Calculations on SnGeTe2 [C2/m] (+1.5% biaxial strain in the (100) plane, other dimensions held) with PBE yield an elastic strain energy of 3.412 meV/atom and a mean in-plane normal stress in the tension-positive convention of 1.145 GPa.

With GW (G0W0 from PBE), we obtain for Ba2SnTiO6 [Amm2, no. 38] (+0.5% biaxial strain in the (001) plane) a calculated direct band gap of 4.101 eV.